Calculated properties

monoclinic HgZn$_{2}$S$_{3}$ (space group P2$_{1}$), (110) face, film thickness 3.8 Å
functional: r2SCAN+D3(BJ)
electron affinity: 3.6 eV